Calculated properties

crystal, symmetry, case, theory, remark, result
SiH3N(CH3)2 adsorbed on the Si-terminated Mo3Si(110) surface pre-covered by 16.3 O nm⁻², -, 1.35 nm² cell, rev-vdW-DF2, this method missed its lab check on clean surfaces; the surface itself rearranges; the layer rearranges into a lower form than its reference; it may split as it lands; the search may have missed a lower arrangement of the layer; may include a further rebuilding of the surface, adsorbate binding energy (negative = attractive) -2.22 eV
amorphous GeSe2, -, one CO molecule, rev-vdW-DF2 on r²SCAN+rVV10 geometries, not checked against measurements; a learned potential made the glass; in some cells counted from a lower form of the glass, "solution energy at the most stable site (relative to the free gas, negative if bound, median of 5 cells) -0.27 eV"
acid hydrolysis of the Si-O bond in Si(OH)3-OH by aqueous H3O⁺, -, "6 further explicit waters, etchant at 1 mol/L, an alternative to the lowest path found, associative path", r²SCAN-D4/SMD//B3LYP-D4, "this method missed its lab check; probably too high, as the hydronium must stay beside the bond", Gibbs free energy barrier at 25 °C (largest rise from the reactants or any preceding minimum) 57.1 kJ mol⁻¹
CaO (110), #225, "15.2 Å slab, relaxed in the 1×1 cell, cut between atomic planes 1.69 Å apart, with Ca and O outermost on both sides", r²SCAN, may be a surface state, ionization energy from the highest occupied level 3.76 eV
Cu substituting for Al at the coincidence interface of NiAl(110) with two sheets of graphene, -, "one solute atom per 1.04 nm², matched at 9:20 surface cells, rotated by 30°, graphene strained by 0.8% and -1.2%", r²SCAN+rVV10, "the same calculation in r2SCAN missed its lab check; an idealized interface, with no sites tried inside the graphene", "solute-induced change in the work of separation per solute atom in the Rice-Wang model, solute on the NiAl side after fracture (negative = embrittling) -0.01 eV; ΔW_sep (solute on the NiAl fracture surface) 0.00 J m-2"
formation of AlCl2* and CH3CH(CH2)CH3* from Al(CH3CH(CH2)CH3)Cl2* on the NiAl(100) surface terminated by aluminum, -, -, r²SCAN+rVV10//rev-vdW-DF2, this method puts whole depositions too far uphill, reaction energy at infinite separation of the adsorbed species 0.12 eV
SiON wet-etch step in which H3PO4 and H3O⁺ jointly cleave the Si-N bond of the model cluster Si(OSiH3)3-NHSiH3 in water, -, "3 further explicit waters, etchant at 1 mol/L, its parts already together, associative path", LC-ωPBE-D3(BJ)/SMD//B3LYP-D4, this method missed its lab check, "G(reactant complex) − G(separated reactants) at 25 °C 27.8 kJ mol⁻¹; ΔG of TS1 for Si-O bond formation at 25 °C with respect to the separate reactants 34.8 kJ mol⁻¹; ΔG_IM relative to the sum of the isolated reactants (adduct intermediate, T = 25 °C) 2.7 kJ mol⁻¹; relative free energy of TS2 at 25 °C (Si-N cleavage, separated reactants taken as zero) 19.5 kJ mol⁻¹; relative free energy of the product complex (PC) at 25 °C, with the sum of the isolated reactants set to zero -41.8 kJ mol⁻¹"
β-Ga2O3, C2/m, "Cl on O's site next to Zn on Ga's site, in its lowest form at each charge", HSEsol, not checked against measurements, "algebraically smallest eigenvalue of P_ij, the elastic dipole tensor, in the +2 charge state with E_F at the valence-band edge (positive if the crystal expands) 6.3 eV; elastic dipole P_mid (intermediate eigenvalue, positive for outward expansion of the crystal), charge +2, E_F = VBM 18.2 eV; most positive principal value of the elastic dipole tensor for charge state +2, Fermi level pinned at the VBM (positive for an expansive defect) 20.2 eV"
non-crystalline In-Ga oxide of metal composition In:Ga = 1:1, -, "Ga atom (bonded to 4 O; to 5 O without the defect; 3.31 Å from the defect) at an O vacancy with one H 2.1 Å away (charge -1; as H on metal; the missing O was bonded to 3 Ga; the metals nearest to the vacant site are Ga at 1.7 Å, In at 1.7 Å, Ga at 2.7 Å, Ga at 3.3 Å and Ga at 3.4 Å)", HSE06 on r²SCAN geometries, "such values missed their lab check; a learned potential made the glass; metals trap two of the electrons, and in HSE06 such forms are almost never as stable as charge +1; includes a lasting rearrangement of the glass", nuclear quadrupole coupling constant C_Q of ⁷¹Ga 11.9 MHz
"SiO2(101) (α-cristobalite, 4.9 single silanols/nm²)", -, "reaction O-H* + SnI4 → O-SnI3* + HI (first ligand exchange), 1.63 nm² cell", rev-vdW-DF2//r²SCAN+rVV10, not checked against measurements, "adsorption energy E_ads of the reactant (negative = exothermic) -0.65 eV; energy of the separated products relative to the separated reactants 0.47 eV; net energy change for adsorption plus surface reaction, starting from separated reactants and excluding product desorption 0.11 eV; desorption energy E_des of the gaseous product 0.36 eV"
"(0001)-oriented GaN with NH2 (θ = 0.75) and NH3 (θ = 0.25) preadsorbed on separate top Ga atoms, plus HF adsorbed at an areal density of 7.6 × 10¹⁴ cm⁻²", -, 1.05 nm² cell, r²SCAN+rVV10, from a provisional projection; the polar slab has an unscreened field, "ICOHP(H-N), mean for added H bonded to 1 N -8.58 eV; average H–N ICOBI of added H atoms coordinated to 1 N 0.83"
Ge, -, "In_Ge–V_Ge pair, at the measured lattice, charge -3, atom: Ge with 3 Ge at 2.46 to 2.49 Å and 1 In at 2.83 Å, 2.2 Å from the defect", r²SCAN, -, ground-state partial charge on germanium from Bader analysis -0.08 e; defect-induced change in the Bader charge on germanium -0.08 e